Compound  Case  Theory  Remark  Result
surface of dried amorphous SiO2, with exposed Si atoms under strain and 1.4 free OH per square nanometre  Si atom (in C4H13N2Si; bonded to H and 2 N, and to O of the surface) of reacted SiH(NMe2)3 (split into C4H13N2Si (on O) and C2H6N (on Si)), adsorption density 0.69 nm⁻²  HSE06 ΔSCF on r2SCAN+rVV10 geometries  its lab check passed, but had no case like this; one small patch, and a learned potential made the glass; the surface is metastable, as it has a lower form; other products may be lower  Si 2p3/2 binding energy (referenced to the vacuum level of the adsorbate-free surface, calibrated to one measured line) 107.18 eV; Si 2p3/2 core-level shift with respect to the substrate line -1.68 eV
bare Si(100) p(2×2) surface with tilted dimers  surface Si atom (bonded to 3 Si, and to Cl of the adsorbate; 0.3 Å below the adsorbate-free surface's top heavy atom; one of 2 alike) beside reacted MoOCl4 (split into Cl2MoO (on Si) and 2 × Cl (on Si)), adsorption density 0.85 nm⁻²  r2SCAN ΔSCF on r2SCAN+rVV10 geometries  its lab check passed, but had no case like this; other products may be lower  Si 2p3/2 binding energy (referenced to the vacuum level of the adsorbate-free surface, calibrated to one measured line) 105.14 eV; Si 2p3/2 core-level shift with respect to the substrate line 0.90 eV; initial-state Si 2p3/2 chemical shift referenced to the substrate signal 0.67 eV; final-state component of the Si 2p3/2 CLS (referenced to the substrate line) 0.23 eV